GaNiPtSc (P6₃mc); HISS+SOC; density of states N(E) averaged over approximately EF ± 0.2 eV 0.493 states/eV per atom